Formula  Symmetry  System  Functional  Remark  Result
MoO2Cl2* + B* → MoO2Cl* + BCl* step on the (321) surface of Mo  -  -  harmonic transition-state theory on RPBE//rev-vdW-DF2  only an estimate, as no saddle converged  log10 of the forward rate constant in s⁻¹ (200 °C, per site at unit coverages) 0.6; log10 of the forward rate constant in s⁻¹ (300 °C, per site at unit coverages) 2.9; log10 of the forward rate constant in s⁻¹ (400 °C, per site at unit coverages) 4.5; log10 of the backward rate constant in s⁻¹ (300 °C, per site at unit coverages) 3.0
hydroxylated monoclinic ZrO2(-111), with 4.5 bridging OH per nm²  -  reaction O-[C3H9Si]* + Zr(NMe2)4 → O-Zr(NMe2)3* + [C3H9Si]NMe2 (Zr(NMe2)4 = tetrakis(dimethylamido)zirconium) at a full inhibitor layer of (dimethylamino)trimethylsilane (bound by SiMe3(NMe2) + H* → SiC3H9* + C2H7N; 3.0 per nm²), less one molecule per cell,, 1.33 nm² cell  r²SCAN+rVV10  not checked against measurements  reaction energy (from the separated reactants to the adsorbed products) -0.35 eV; reaction energy (from the separated reactants to the separated products) -0.47 eV
NiSi2  Fm-3m, #225  hafnium substitutional on nickel  r2SCAN  not checked against measurements  relaxation volume 23.3 Å³; slope of the formation energy with tensile biaxial strain in the (001) plane -144 meV/%; slope of the formation energy with tensile strain under uniaxial stress along [100] -43 meV/%
PhSH adsorbed on bare Ru(0001)  -  intact molecule, surface coverage 0.99 nm^-2  rev-vdW-DF2  at best metastable, as a reacted form is lower in r2SCAN+rVV10  shortest bond from adsorbate S to surface Ru 2.37 Å
Li adatom on a freestanding 2H-MoTe2 monolayer  -  -  HSE06  may be a broken-symmetry spin state; such sites, shapes and spins missed their lab check  net spin moment (charge 0) 1 μB; net spin moment (charge -1) 2 μB
Ge vacancy near the pseudomorphic Si0.5Ge0.5/Si(001) interface  -  3.5 Å deep in Si0.5Ge0.5 from interface 1, site coordinated by 2 Ge and 2 Si  r2SCAN  one site in one model; the same calculation in HSE06 missed its lab check  transition level above valence band of Si0.5Ge0.5 (-1/-2) 0.20 eV
InGaZnO4 (R3m) with Sn on 25% of the Zn sites (3.1×10²¹ cm⁻³)  -  crystal with Ga and Zn in separate layers, periodic array of neutral dopants, at the undoped r2SCAN lattice, no spin-orbit coupling  TASK on r²SCAN geometries  not checked against measurements  shift on doping of the lowest level into which the valence band edge splits -0.761 eV; spectral weight of the lowest level into which the valence band edge splits 8 %; shift on doping of the second-lowest level into which the valence band edge splits -0.390 eV; spectral weight of the second-lowest level into which the valence band edge splits 77 %
HfBr4  C2/c, #15  -  rev-vdW-DF2  not checked against measurements; has imaginary modes  formation energy (from solid Hf and Br₂ gas) -1.65 eV/atom
(111) face of germanium capped with hydrogen atoms  -  reaction SiH4(g) + H* → SiH3* + H2(g) (exchange with a surface group; the molecule's Si atom gives one of its own H atoms to the leaving group, and takes the surface's) at a surface Ge atom, surface cell area 1.25 nm²  r²SCAN+rVV10  -  Si-Ge distance at the transition state (a bond that the reaction forms) 3.94 Å; Si-H distance at the transition state (a bond that the reaction forms) 2.68 Å; H-H distance at the transition state (a bond that the reaction forms) 1.14 Å; Si-H distance at the transition state (a bond that the reaction breaks, shorter of two) 1.52 Å; Si-H distance at the transition state (a bond that the reaction breaks, longer of two) 1.65 Å; Ge-H distance at the transition state (a bond that the reaction breaks) 1.55 Å
the Zr vacancy on Si-terminated CrB-type ZrSi(010)  -  ideal cut, lowest-energy termination  PBEsol + transition-state theory with r²SCAN vibrations  the same calculation in r2SCAN missed its lab check on pure metals' adatoms  log10 of the defect's own diffusion coefficient in cm²/s at 300 °C (across [001]) -26.6; log10 of the surface mass-transport diffusivity δD in cm³/s at 100 °C (across [001], stoichiometric crystal) -73.5; log10 of the surface mass-transport diffusivity δD in cm³/s at 300 °C (across [001], stoichiometric crystal) -50.5; log10 of the surface mass-transport diffusivity δD in cm³/s at 400 °C (across [001], stoichiometric crystal) -44.1
adsorbate-free Ir(111)  -  Hf atom (bonded to 4 N, and to 2 Ir of the surface) of intact adsorbed Hf(NMe2)4, adsorbate coverage of 0.98 per nm²  r²SCAN+rVV10  -  shortest bond length Hf-N 2.05 Å; longest bond length Hf-N 2.34 Å; bond length Hf-Ir (to the surface) 2.85 Å; height above the adsorbate-free surface's top heavy atom 2.5 Å
SiO2(101) (α-cristobalite, 4.9 single silanols/nm²)  -  band of the scissor of SiH2 bonded to two O (one mode per cell) at the reacting site after the step O-SiH2I* + H2O → O-SiH2(OH)* + HI (earlier: SiH2I2 binds at O-H and loses I as HI), 1.6 nm² supercell  PBEsol  not checked against measurements; the product may have lower forms; rough, from few k-points  infrared intensity (per cell, summed over both in-plane directions) 16 km/mol
low-density a-InGaZnO4 (ρ = 5.53 g/cm³)  -  O atom (of a hydroxyl; neighbours Ga at 1.95 Å (which has 4 O), Zn at 2.19 Å (4 O), In at 2.39 Å (6 O); H at 0.972 Å; 0.97 Å from the defect) at interstitial H (charge -1; as a hydroxyl; nearest metals In at 2.5 Å, Ga at 2.5 Å, Ga at 2.6 Å, Zn at 2.6 Å and In at 3.1 Å)  LAK ΔSCF on r²SCAN geometries  a learned potential made the glass; metals trap two of the electrons, and in HSE06 such forms are almost never as stable as charge +1; includes a lasting rearrangement of the glass; without the cell's charged background, about 0.2 eV higher per unit of positive charge  core-level O 1s binding-energy shift (relative to its element's mean in the defect-free film) 1.94 eV
SiO2 on the polar faces of GaN  -  N atom (bonded to 4 Ga at 1.89 to 2.17 Å; 1.9 Å from the defect's centre; 1.2 Å into the GaN from the interface at the Ga face (0001) of GaN) at a Ga dangling bond (backed by three N) (charge +1; 1.1 Å into the GaN from the interface at the Ga face (0001) of GaN) in a stack  r²SCAN ΔSCF on HSE06 geometries  atoms' shifts narrowly missed their lab check; one small model of the interface  core-level N 1s binding-energy shift (relative to the mean line inside the GaN without the defect) 1.06 eV
amorphous In-Ga oxide (In:Ga = 1:5)  -  Ga atom (neighbours O at 1.85, 1.88 and 1.90 Å; nearest metal Ga at 3.18 Å; 2.13 Å from the defect) with the most spin in its sphere at interstitial H (charge 0; as a hydroxyl; nearest metals Ga at 2.1 Å, Ga at 2.4 Å, In at 2.7 Å, Ga at 2.7 Å and Ga at 3.3 Å)  LAK on r²SCAN geometries  not checked against measurements; a learned potential made the glass; the isotropic part lacks core polarization; this form is never the stable one in HSE06  isotropic ⁶⁹Ga hyperfine coupling 3010 MHz; principal ⁶⁹Ga hyperfine value (smallest in size) 2925 MHz; principal ⁶⁹Ga hyperfine value (middle in size) 2927 MHz; principal ⁶⁹Ga hyperfine value (largest in size) 3177 MHz
YSi  Cmcm  Si on Y's site paired with one Y vacancy  r2SCAN  not checked against measurements; a lower path may exist  migration volume (along b) 6.8 Å³; Vineyard attempt frequency (along b) 9.1 THz; magnitude of the saddle's imaginary frequency (along b) 2.9 THz
Ti2N  P4_2/mnm, #136  Sn in solid solution, chemical potentials bounded by the elemental phases or spontaneous vacancy formation, competing compounds not considered  PBEsol on r²SCAN geometries  the same calculation in r2SCAN missed its lab check; this route is in doubt  equilibrium activation energy of diffusion by Ti vacancies, from its most stable site (Ti-rich) 5.14 eV; equilibrium activation energy of diffusion by Ti vacancies, from its most stable site (N-rich) 2.93 eV
single Mo_Si defect 1.5 Å beneath the Si-terminated IrSi(011) surface  -  indexed with b < a < c  r²SCAN+rVV10 on rescaled rev-vdW-DF2 geometries  the same calculation in rev-vdW-DF2 missed its lab check on pure metals; a whole plane shifted sideways, so it may depend on the slab's size; reference state: a whole plane shifted sideways, so it may depend on the slab's size  segregation energy (from the like site 4.5 Å deep, negative if this site is favored) -0.02 eV
reactant complex of the gas-phase abstraction Ru(cymene)(chd) + H → Ru(cyclo[C(CH(CH3)2)CHCHC(CH2)CHCH])(chd) + H2  -  doublet; chd: 1,3-cyclohexadiene, cymene: p-cymene  r²SCAN-D4//ωB97X-D3(BJ)  not checked against measurements  enthalpy at 298 K relative to the separated reactants -2.1 kJ/mol
gas-phase oxidative addition Rh(EtCp)(CO) + NH3 → RhH(EtCp)(NH2)(CO)  -  -  PW6B95-D3(BJ)//ωB97X-D3(BJ)  the same calculation in ωB97M-V missed its lab check on transition metals' reaction enthalpies  reaction enthalpy at 298 K -42.1 kJ/mol
amorphous In-Ga-Zn oxide (In:Ga:Zn = 3:1:1)  -  O atom (bonded to 4 In; 2.83 Å from the defect) at an O vacancy (charge 0; the missing O was bonded to 3 In; nearest metals In at 1.7 Å, In at 2.0 Å, In at 2.6 Å, Zn at 3.3 Å and In at 3.6 Å)  LAK on r²SCAN geometries  such values missed their lab check; a learned potential made the glass  quadrupole coupling C_Q of ¹⁷O 3.31 MHz
gas-phase dissociative ionization e⁻ + n-Si4H10 → SiH3SiHSiH2SiH3⁺ + H + 2 e⁻  -  parent molecule: tetrasilane  PBE0-D3(BJ)//ωB97X-D3(BJ)  not checked against measurements  thermochemical threshold energy at 0 K 10.15 eV
bare Cu(111)  -  reaction EtSH → SH* + C2H5* (EtSH = ethanethiol), 0.88 nm² cell, gas at 10 Pa  transition-state theory on rev-vdW-DF2//r²SCAN+rVV10  this method missed its lab check on sticking probabilities; the product can fall back, so it assumes a further step that takes 1 s; with estimated vibrations  log10 of the net rate per site in s⁻¹, ignoring competing reactions (150 °C) -5.5; log10 of the net rate per site in s⁻¹, ignoring competing reactions (250 °C) -6.9; log10 of the net rate per site in s⁻¹, ignoring competing reactions (350 °C) -7.8; log10 of the net rate per site in s⁻¹, ignoring competing reactions (450 °C) -8.5
single Au atom on free-standing ML 1T-ZrS2 with a top-bottom S vacancy pair at the shortest possible separation  -  at the first-order saddle point of the penetration path  r²SCAN+rVV10  -  distance from the sheet's mid-plane 0.05 Å; Bader charge of Au -0.69 e; Hirshfeld moment of Au 0.01 μB; net spin moment 1 μB; shortest Au-Zr distance 2.59 Å; deformation energy of the sheet 0.56 eV